When a surface Si atom (bonded to 3 Si, and to O of the adsorbate; 3.1 Å below the adsorbate-free surface's top heavy atom; one of 4 alike) beside reacted RuO4 (split into Ru (on Si) and 4 × O (on Si)) on (2×1)-reconstructed Si(100) surface with each dimer atom capped by one Cl (adsorption density 0.85 nm⁻²) is calculated with r2SCAN+rVV10 (remark: other products may be lower), the shortest bond length Si-Si is 2.31 Å, the longest bond length Si-Si is 2.37 Å and the bond length Si-O (to the adsorbate) is 1.72 Å.